At the evGW0@r2SCAN level, a neutral F vacancy (5-fold site) in Cs2InF5 [P4/mmm] (32-atom cell) shows a calculated largest eigenvalue gap in the neighborhood of the Fermi level of 4.114 eV and a calculated gap between the highest occupied and lowest unoccupied levels of 4.029 eV.

At the optB86b-vdW level, an Ag(Mg) center in C2 K2 Mg1 O6 [R-3m] (1 out of 4) (remark: doubtful: the moment doesn't fit the electron count, so bands are partly filled on this k-mesh) shows a net μ_spin per cell of 0.777 μB and a maximum atom-resolved spin moment of 0.290 μB.

At the LDA level, Ru1 Y1 Zn2 [I4/mmm] shows a calculated bandgap of 0.0 eV.

According to HSE06, Ge1 Si2 (100) [P2_1/m] (slab thickness 11.0 Å, H-passivated) has a centre-to-centre vertical distance between the film's highest and lowest atoms other than hydrogen of 9.578 Å and a shortest distance between non-H atoms of 2.344 Å.

According to r2SCAN, Cu1 Ga1 Sr1 Zn2 [Imm2] has a density of states within about 0.2 eV of the Fermi energy of 0.472 states/eV per atom.

At the HSE06 level, Al1 Au2 Ca2 (100) [C2/c] (14.8 Å thick film) shows a calculated bandgap of 0.0 eV.

At the HSE06 level, Ge1 Ni2 Si1 Ti2 [Pmc2_1] shows a density of states within about 0.4 eV of the Fermi energy of 0.237 states/eV per atom.

At the LDA level, Ca4Mg3 [R-3] (remark: doubtful: it includes the strain energy of another functional's geometry) shows an enthalpy of formation of -0.1 eV/atom.

According to PBEsol, a Cd(Zn) center (site 5 of 5) in Mg2 S7 Zn5 [R3m] (1 out of 15) has a calculated largest eigenvalue gap in the neighborhood of the Fermi level of 2.101 eV and a calculated gap between the highest occupied and lowest unoccupied levels of 2.101 eV.

According to SG4, Al substituting for Ge in CuTiGe [I4/mmm] (1 in 18) (remark: doubtful: it includes the strain energy of another functional's geometry) has a substitutional energy of 1.1 eV.

According to HISS, S substituting for N (site 2 of 3) in Zn3MoN4 [Pmn21] (1 in 16) has a calculated gap between the highest occupied and lowest unoccupied levels of 1.981 eV, a net μ_spin per cell of 1 μB and a maximum atom-resolved spin moment of 0.500 μB.

At the HSE06 level, an Au(Hg) center in Cd2 Hg2 Se1 Te3 [Pmm2] (1 out of 8) shows a calculated largest eigenvalue gap in the neighborhood of the Fermi level of 0.426 eV and a calculated gap between the highest occupied and lowest unoccupied levels of 0.000 eV.

According to HSE06, an In(Cu)^0 center (site 2 of 2) in Cu4 In1 Mn1 [P6_3mc] (cell size N_atoms = 36) has a density of states within about 0.4 eV of the Fermi energy of 0.181 states/eV per atom, a spin polarisation in the vicinity of the Fermi level of 28.19 %, a net μ_spin per cell of 27.47 μB and a maximum atom-resolved spin moment of 4.517 μB.

According to PBEsol, Ca1 Mg1 O8 S1 Te1 [P3m1] has a maximum zone-centre phonon frequency ω_max of the modelled cell of 1098 cm-1.

At the r2SCAN+SOC level, ScGe2 [Fddd] shows a density of states within about 0.4 eV of the Fermi energy of 0.397 states/eV per atom.

According to v2-sregTM, BaCrO4 [Cmcm] has a conduction-band effective mass of 1.45 m0.